Task: estimate the r2SCAN result for Li4CuPu3Se8 (space group C2/m).
Answer: net magnetic moment 0.00 μB per atom

Task: estimate the r2SCAN result for LiBa3RuO6 (space group R-3c, rhombohedral).
Answer: net magnetic moment 0.00 μB per atom

Task: estimate the r2SCAN result for GdZnPO (space group R-3m, rhombohedral).
Answer: net magnetic moment 0.00 μB per atom

Q: What does r2SCAN give for NiTi4S8 (space group C2/m, monoclinic)?
A: The net magnetic moment is 0.00 μB per atom.

Q: What does r²SCAN+rVV10 give for Na2CdPaSe4 (space group P2/m, monoclinic)?
A: The net magnetic moment is 0.00 μB per atom.

Q: What does r²SCAN+rVV10 give for Rb2UPu2S6 (space group C2/m, monoclinic)?
A: The net magnetic moment is 0.00 μB per atom.

Q: What does r²SCAN+U give for CaVF6 (space group P-1, triclinic)?
A: The net magnetic moment is 0.12 μB per atom.

Task: estimate the r²SCAN+U result for FeAuO4 (space group I4_1md, tetragonal).
Answer: net magnetic moment 0.00 μB per atom

Task: estimate the r2SCAN result for V12CoSi3 (space group Pmmm).
Answer: net magnetic moment 0.00 μB per atom

Task: estimate the r2SCAN result for WFe4Pd (space group F-43m, cubic).
Answer: net magnetic moment 1.41 μB per atom

Task: estimate the r2SCAN result for KCuF3 (space group P4/mbm).
Answer: net magnetic moment 0.00 μB per atom

Task: estimate the r2SCAN result for GdRuO3 perovskite.
Answer: net magnetic moment 0.00 μB per atom

Q: What does r2SCAN give for La3PtGe3 (space group C2/m)?
A: The net magnetic moment is 0.12 μB per atom.

Task: estimate the r²SCAN+rVV10 result for CaNpCl6 (space group C2/m, monoclinic).
Answer: net magnetic moment 0.00 μB per atom

Q: What does r2SCAN give for Ti2TeSe (space group P21/c)?
A: The net magnetic moment is 0.00 μB per atom.

Q: What does r²SCAN+rVV10 give for Cs2CeP2S7 (space group C2, monoclinic)?
A: The net magnetic moment is 0.08 μB per atom.

Q: What does r2SCAN give for ZrCoH3 (space group Cmcm, orthorhombic)?
A: The net magnetic moment is 0.00 μB per atom.

Q: What does r2SCAN give for Zr12Co6Sb (space group Im-3)?
A: The net magnetic moment is 0.08 μB per atom.

Q: What does r²SCAN+U give for RbRa2Ni2F9 (space group R3m)?
A: The net magnetic moment is 0.00 μB per atom.

Q: What does r2SCAN give for Zr6Co2Sn (space group Immm, orthorhombic)?
A: The net magnetic moment is 0.21 μB per atom.

Task: estimate the r2SCAN result for Cr6NiIr5 (space group Immm, orthorhombic).
Answer: net magnetic moment 0.00 μB per atom

Q: What does r2SCAN give for Sr12Pd6Bi (space group Im-3, cubic)?
A: The net magnetic moment is 0.08 μB per atom.

Task: estimate the r²SCAN+U result for LaFePoO6 (space group P-31c, trigonal).
Answer: net magnetic moment 0.00 μB per atom

Task: estimate the r²SCAN+U result for CaMgMnCl6 (space group P42nm).
Answer: net magnetic moment 0.00 μB per atom